r2SCAN+D4 run on S8O (P21) finished: formation energy = -0.12 eV atom⁻¹
r²SCAN run on trigonal Bi2Au6Ca (P3m1, #156) finished: formation energy = -0.28 eV atom⁻¹
r2SCAN+U run on murdochite-type MnMg6O8 finished: formation energy = -2.85 eV atom⁻¹
r²SCAN run on tetragonal Mn5WB4 (P41212, #92) finished: formation energy = -0.33 eV atom⁻¹
GGA-PBE run on orthorhombic AuNaI4 (F222, #22) finished: formation energy = -0.43 eV atom⁻¹
r²SCAN run on orthorhombic WTlSe2Cl (Pca21, #29) finished: formation energy = -0.82 eV atom⁻¹
r²SCAN run on rhombohedral Rh4Y13Sb9Te4 (R3, #146) finished: formation energy = -1.34 eV atom⁻¹
GGA-PBE run on hexagonal NiY2As2 (P63/mmc, #194) finished: formation energy = -1.26 eV atom⁻¹